reduced-density amorphous InGaZnO4 (ρ = 4.75 g cm⁻³), Ga atom (bonded to 4 O; 3.47 Å from the defect) at interstitial H (charge +1; as a hydroxyl; nearest metals Zn at 2.4 Å, Ga at 2.5 Å, Ga at 2.6 Å, In at 2.8 Å and In at 3.0 Å) by HSE06 on r2SCAN geometries (remark: such values missed their lab check; a learned potential made the glass; includes a lasting rearrangement of the glass) → C_Q(⁷¹Ga) 14.8 MHz